compound	system	method	remark	iridium 4f7/2 electron binding energy below the Fermi level after calibration against a single experimental peak [eV]	XPS chemical shift of Ir 4f7/2 from the substrate component [eV]
Ir(111) with a quarter monolayer of O adsorbed at fcc hollows in a (2×2) pattern	surface Ir atom (bonded to H, O and 9 Ir; 1.2 Å below the adsorbate-free surface's top heavy atom; one of 2 alike) beside reacted trisilylamine (split into H4NSi3 (on Ir and O) and 5 × H (on Ir)), adsorbed at a surface density of 0.98 × 10¹⁴ per cm²	PBEsol ΔSCF on r2SCAN+rVV10 geometries	its lab check passed, but had no case like this; other products may be lower	60.70	-0.10